compound; system; functional; remark; result
bare non-crystalline InGaZnO4; F atom (bonded to Xe, and to Ga of the surface) of intact adsorbed XeF2, adsorbed at a surface density of 0.86 × 10¹⁴ per cm²; r2SCAN on r2SCAN+rVV10 geometries; "one small patch, and a learned potential made the glass; at best metastable, as a reacted form is lower; less sure, as electrons probably drifted into a level that the hole pulls down"; "F Bader charge (core-hole state, incl. hole charge) -0.02 e; number of electrons gained by the adsorbate on core-hole formation from Bader analysis, which overestimates the charge transfer 0.48"
a-HfO2 with OH coverage of 6.7 nm⁻²; F atom (bonded to 2 Hf of the surface) of reacted F2 (split into 2 × F (on Hf)), adsorbed at a surface density of 0.84 × 10¹⁴ per cm²; r2SCAN on r2SCAN+rVV10 geometries; "one small patch, and a learned potential made the glass; other products may be lower"; "net Bader charge of the fluorine atom in the ground state -0.77 e; F Bader charge (core-hole state, incl. hole charge) -0.02 e; number of electrons gained by the adsorbate on core-hole formation from Bader analysis, which overestimates the charge transfer 0.25"